* LaBeB3O7 in Pc, (101) surface: r2SCAN meta-GGA E_surf 1.34 J m-2
* Ti6Hg2C5 in P6_3/mmc, hexagonal: r²SCAN+rVV10 volume 12.5 Å³/atom
* BeGeP2 in I-42d, tetragonal, (1 1 1) facet: r2SCAN meta-GGA (remark: may be polar) E_surf 1.29 J m-2
* Fe2Pt7 in P-31m, trigonal: r2SCAN meta-GGA theoretical density 18.43 g/cm3, cohesive energy 5.67 eV/atom, density of states at the Fermi level 0.599 per eV per atom
* W4ReSi10 in Immm, orthorhombic, hydrogen interstitial defect (H_i): r2SCAN meta-GGA binding energy of a single interstitial H atom -1.92 eV, lattice volume expansion due to a single hydrogen interstitial 3.6 Å³, change in total magnetization of the cell upon insertion of one H atom 0.00 μ_B
* rubidium trimolybdate in Pnma, orthorhombic: r²SCAN+U+rVV10 computed direct band gap 3.42 eV
* Ba2HgTeO6 in C2/m, monoclinic: r2SCAN meta-GGA formation energy from the elements -1.93 eV/atom
* Ti2Ta2O9 in C2/c, monoclinic, (3 1 -1) facet: r2SCAN meta-GGA E_surf 1.12 J m-2